Simulation summary

grain-boundary Ti in fcc Cu (Σ19 symmetric tilt, (331) plane, [1-10] axis), 1 solute atom per 1.11 nm²
functional: r2SCAN
remark: this method missed its lab check
solute binding energy at the most stable site relative to a substitutional site in bulk Cu, negative if bound: -0.36 eV